vanadium technetium cobalt silicide V₂TcCo₃Si₂ (Pn3̄m, No. 224), temperature: 300 by Boltzmann equation in r2SCAN (remark: without scattering by electrons or spins; metallic, and in good metals electrons carry most of the heat; the lattice part leaves out scattering by electrons, so may be too high) → mean lattice thermal conductivity at 300 K by the Boltzmann equation in r2SCAN 17.67 W/(m K), lattice thermal conductivity in its worst direction at 300 K by the Boltzmann equation in r2SCAN 17.67 W/(m K), ratio of the best direction's lattice thermal conductivity to the worst's at 300 K by the Boltzmann equation in r2SCAN 1.00
tantalum platinum telluride TaPtTe₃ (P2₁/m, No. 11) by r2SCAN+rVV10 → density 10.40 g/cm³, energy above competing phases 158 meV/atom, cohesive energy 4.70 eV/atom, states at Fermi level 0.44 per eV per atom